{"compound": "orthorhombic TiTaO4", "space_group": "Cmmm, no. 65", "method": "r2SCAN+U", "magnetic moment per atom [μB per atom]": 0.00}